First-principles data

Within MACE-MPA-0+D3(BJ) (machine-learned potential), CaSnO3 (R-3, rhombohedral) is found to have a formation energy of -2.54 eV/atom.